With hybrid DFT (HSE06), we obtain for K₂VCl₃F (Immm, No. 71) (remark: not the ground state) a theoretical band gap of 3.16 eV.

With HLE17, we obtain for calcium magnesium oxide (CaMgO₂) (Pmmn, No. 59) (+0.8% biaxial strain in the (001) plane) a theoretical band gap of 5.21 eV.

Calculations on ZrSnO₄ (I4₁md, No. 109) with M06-SX yield a theoretical band gap of 4.73 eV.

With HSEsol+SOC, we obtain for InSnSb (P3m1, No. 156) (+1.5% uniaxial strain along [0001]) a theoretical band gap of 0.00 eV.

With DFT (r2SCAN), we obtain for ilmenite-type MnSnO3 (R-3) (remark: not the ground state) a theoretical band gap of 0.69 eV.

With hybrid DFT (HSE06), we obtain for CdCu₂Zn₂Se₅ (R3m, No. 160) a theoretical band gap of 0.00 eV.

With HISS+SOC, we obtain for SBr (Aea2) a theoretical band gap of 3.89 eV.

Calculations on SbInS3 (P21/m) with HSE03 yield a theoretical band gap of 1.16 eV.

With evGW0@r²SCAN, we obtain for SbBr3 (P-1) (at 4 GPa) a theoretical band gap of 2.99 eV.

With hybrid DFT (HSE06), we obtain for Ca₂ZrFeO₆ (Fm3̄m, No. 225) (on the lattice of Ba2ZrFeO6) a theoretical band gap of 0.00 eV.

With hybrid DFT (HSE06), we obtain for NaS (P-6m2) a theoretical band gap of 1.94 eV.

Calculations on In₂GaN₃ (P3̄m1, No. 164) (at 10 GPa) with DFT (LDA) yield a theoretical band gap of 0.51 eV.